First-principles data

NiZrGe in P-62m was studied in r2SCAN, where its elastic shear modulus equals 70 GPa and its Young's modulus E equals 183 GPa.
MgGa2SnAs4 in I-4 (wavelength: 670, thickness: 2500, diameter: 30, bias: 5, gap: HSE06, bands: semilocal) was studied in AMSET (on r2SCAN's bands), where its electron mobility in the photodiode equals 4350.8 cm2/V·s and its μ_h (photodiode) equals 219.7 cm2/V·s.
Zn3Hg3Cs4Si2Se12 in C2/c (temperature: 300) was studied in r2SCAN, where its lattice thermal conductivity along the most conductive direction at 300 K (BTE, r2SCAN) equals 0.37 W/m·K, its lattice contribution to the thermal conductivity at 300 K (directional average, single isotope per element, r2SCAN + BTE) equals 0.33 W/m·K, its proportion of heat-carrying phonon scattering due to four-phonon interactions in an r2SCAN BTE calculation at 300 K equals 19.7 %, its cutoff MFP giving half of the total lattice thermal conductivity at 300 K by the BTE with the r2SCAN meta-GGA equals 29.4 nm, its lattice thermal conductivity along the a axis at 300 K from the Boltzmann transport equation with r2SCAN equals 0.37 W/m·K and its κ_ph(300 K) parallel to b from the Peierls–Boltzmann equation at the r²SCAN level equals 0.36 W/m·K.
Within r2SCAN, Os3O8 in Cmmm is found to have a volumetric mass density of 8.22 g cm⁻³, an E_compound − E_competing phases of 58 meV per atom, a cohesive energy (E_coh) of 5.30 eV/atom and a D(E_F) of 0.30 per eV per atom.
Os2BaSi2 in I4/mmm was studied in r2SCAN, where its magnetic moment equals 0.00 Bohr magnetons per atom.
Al2MoMgB8 in P6/mmm was studied in r2SCAN with the coupling to phonons, where its electronic heat capacity coefficient γ_el (r2SCAN functional) equals 8.30 mJ/(mol K²).
InHf3C in Pm-3m was studied in r2SCAN, with independent particles, where its film extinction coefficient at 365 nm equals 3.61 and its film refractive index at 365 nm equals 2.80.
the (0001) Mo2SiAs surface in P-6m2 was studied in PBEsol, where its specific surface energy equals 2.43 J/m2.
Within r2SCAN, the (2 2 1) PdBa2 surface in Fd-3m is found to have a specific surface energy of 0.42 J/m2.
Mo2VNaSe6 in P63/mcm was studied in r2SCAN, where its volumetric mass density equals 5.38 g cm⁻³, its E_compound − E_competing phases equals 35 meV per atom and its cohesive energy (E_coh) equals 4.09 eV/atom.
The (210) surface of Ba4CaSb3O12 in Im-3m was studied in r2SCAN, where its specific surface energy equals 0.76 J/m2.
Within r2SCAN, the (0 1 1) Pd2Na4O surface in Pmma is found to have a specific surface energy of 0.23 J/m2.
Within Boltzmann equation in r2SCAN+rVV10, Ga2MgGeN4 in Cmc21 (temperature: 300) is found to have a κ_l,avg (300 K, phonon BTE, r2SCAN) of 88.61 W/m·K, a κ_lat along the lowest-conductivity axis (T = 300 K, r2SCAN+rVV10) of 82.9 W/m·K, a lattice thermal conductivity anisotropy ratio κ_max/κ_min at 300 K (BTE, r2SCAN) of 1.20, a mean relative phonon linewidth at 300 K (BTE, r2SCAN) of 0.40 % and a proportion of κ_L due to wave-like phonon tunnelling at 300 K (Boltzmann equation, r2SCAN) of 0.23 %.
Ga2SnTe4 in I4 was studied in r2SCAN+rVV10, where its magnetic moment equals 0.00 Bohr magnetons per atom.
ScCa2N2 in P-3m1 was studied in r2SCAN, where its E_f equals -1.32 eV/atom.
Within r2SCAN, TaMgN2 in P63/mmc is found to have an E_f of -1.30 eV/atom.
Within r2SCAN, the (0 1 2) mercurous molybdate surface in P2/c is found to have a specific surface energy of 0.20 J/m2.
rutile GeO2 in P42/mnm (start: r²SCAN) was studied in G0W0 from r2SCAN, where its lowest direct r2SCAN+G0W0 bandgap equals 4.49 eV and its energy difference between the lowest direct and fundamental quasiparticle gaps (G₀W₀, r²SCAN starting point) equals 0.00 eV. Experiment gives GeO2 (P42/mnm) a band gap of 4.68 eV (rutile).
Within r2SCAN, Ta4CaBaNa2O12 in Immm is found to have a room-temperature resistivity of 19.1 μΩ cm.
NbHg2SbO6 in C2 was studied in HSE06, where its E_f equals -1.50 eV/atom.
In6Cu3TlSiTe13 in P1 was studied in r2SCAN+rVV10, where its volume per atom equals 32.8 Å3/atom.
Within r2SCAN, lanthanum disilicide in P6/mmm is found to have a magnetic moment of 0.00 Bohr magnetons per atom.
Within r2SCAN+rVV10, the (010) surface of Al3Ge10P3 in Pmm2 is found to have a VBM depth below vacuum of 4.64 eV.
Within r2SCAN, the (0 0 1) copper aluminum ditelluride surface in P-4m2 (remark: may be polar) is found to have a specific surface energy of 1.01 J/m2.
Within DD-RSH-CAM with spin-orbit coupling, rhombohedral perovskite mercury titanate in R-3c is found to have a theoretical energy by which the lowest direct gap exceeds the band gap with the DD-RSH-CAM functional of 0.00 eV.
La3Ga5O12 in C2 was studied in HSE06, where its theoretical minimum vertical gap between the valence and conduction bands equals 4.65 eV, its volumetric mass density equals 5.63 g cm⁻³ and its E_compound − E_competing phases equals 57 meV per atom.
HgAu3 in P63/mmc was studied in r2SCAN, from the Fermi surface, where its mean plasma frequency equals 7.90 eV.
zincospiroffite (Zn2Te3O8) was studied in r2SCAN, where its magnetic moment equals 0.00 Bohr magnetons per atom.
Within a learned potential, on a structure that the potential relaxed and DFT didn't, Ba3LaSe3I in Pm-3m is found to have a volume of the MLFF-optimized structure without DFT optimization of 33.93 Å3/atom, a MLFF formation energy E_form of the MLFF-optimised structure without DFT re-optimisation of -2.015 eV/atom and an energy relative to competing phases from a machine-learning potential, on a geometry optimized with the potential but not with DFT of 158 meV per atom.
CuTa2Hf in P4/nmm was studied in r2SCAN, where its magnetic moment equals 0.00 Bohr magnetons per atom.
Within r2SCAN+U+rVV10, VCr3O6 in R3 is found to have an E_f of -2.41 eV/atom.
Within r2SCAN+rVV10, LiGe3As3 in R3m is found to have an E_f of -0.11 eV/atom.